According to hybrid DFT (HSE06), As_Si-S_O in alpha-quartz silica (charge 0, spin 1/2, about C1 symmetry, nucleus: O with 1 Si at 1.62 Å and 1 As at 1.75 Å, 3.03 Å from the atom with the most spin) has a principal component of A(¹⁷O) with the smallest absolute value of -14.5 MHz, a principal component of A(¹⁷O) with the second-largest magnitude of -15.9 MHz, a ¹⁷O HFC principal value A_ii (greatest in magnitude) of -22.3 MHz and a core-polarization contribution to the ¹⁷O isotropic hyperfine coupling constant of 0.48 MHz.